Computed values

Calculations on a neutral Sc-site vacancy (site 1 of 2) in Y4Sc3InN8 (P2/m) (32-atom supercell) with DFT-HSE06 yield a calculated maximum bandgap in the neighbourhood of the Fermi energy of 0.797 eV, a calculated E_LUMO − E_HOMO of 0.000 eV, a total magnetic moment per cell of 3 μB and a maximum site-projected spin moment of 0.426 μB.
Calculations on the (100) surface of IrPd3 (I4/mmm) (3.9 Å film) with DFT-r2SCAN yield a work function of 5.09 eV.